With PBEsol, we obtain for Al$_3$As$_8$Ba$_3$Fe$_3$Li$_5$NaP (Pmmn) a bulk elastic modulus of 61 GPa.
With r2SCAN, we obtain for CrO$_4$Ti (P2$_1$/c) a bulk elastic modulus of 247 GPa.
Calculations on Co$_2$F$_6$Na (P312) with r2SCAN+U yield a bulk elastic modulus of 47 GPa.
Calculations on TaNiAs (Pnma) with r2SCAN yield a bulk elastic modulus of 208 GPa.
With r2SCAN+rVV10, we obtain for RhSbSe (P2$_1$3) a bulk elastic modulus of 128 GPa.
Calculations on Be$_3$Mo$_2$N$_6$W (P6$_3$cm) with r2SCAN yield a bulk elastic modulus of 295 GPa.
With r2SCAN, we obtain for NbSnTiV (P4/nmm) a bulk elastic modulus of 136 GPa.
Calculations on CCr$_3$Ni$_3$ (Fd$\bar{3}$m) with r2SCAN yield a bulk elastic modulus of 169 GPa.
With r2SCAN, we obtain for BaFeMnS$_4$ (C2/m) a bulk elastic modulus of 38 GPa.
Calculations on CFe$_2$LaSi (Cmcm) with r2SCAN yield a bulk elastic modulus of 119 GPa.
Calculations on low-temperature phase MnBi (P63/mmc) with r2SCAN yield a bulk elastic modulus of 50 GPa.
Calculations on Li$_4$O$_5$Se (C2/c) with r2SCAN yield a bulk elastic modulus of 75 GPa.
With r2SCAN, we obtain for GeHV$_3$ (P4$_2$/mmc) a bulk elastic modulus of 196 GPa.
With r2SCAN, we obtain for Ru$_2$SiV (Fm$\bar{3}$m) a bulk elastic modulus of 274 GPa.
With r2SCAN, we obtain for FeO$_3$Y (R3c) a bulk elastic modulus of 147 GPa.
With PBEsol, we obtain for C$_3$Hf$_4$S$_2$V (P$\bar{3}$m1) a bulk elastic modulus of 188 GPa.